Calculated properties

Crystal, Space group, Theory, Contrast of the reflectance between polarisations at 1064 nm [points]
Ca3N, P63/mcm, r2SCAN+rVV10, 15
pilsenite (Bi4Te3), -, r2SCAN+D4, 3